First-principles data

compound  symmetry  system  method  surface formation energy [J m⁻²]  measured
Se  Pm-3m  (111) surface, 9.7 Å film  r2SCAN+D3(BJ)-ATM  0.28  Se (P3121): mean surface energy 0.291 J/m² (sessile drop)
lanthanum platinum rhodium germanide LaPtRhGe2  P4/nmm, No. 129  (100)-oriented surface, film thickness 4.3 Å  r2SCAN meta-GGA  1.29  -